crystal & space group & method & net spin moment [μ_B/atom] \\
\hline
Cs$_2$AgAl$_3$F$_{12}$ & R$\bar{3}$m & r2SCAN+rVV10 & 0.00 \\
rock-salt scandium nitride & Fm$\bar{3}$m & r2SCANh & 0.00 \\
La$_3$GaSe$_2$ & Immm & r2SCAN+rVV10 & 0.00 \\
B1 zirconium carbide & - & LDA & 0.00 \\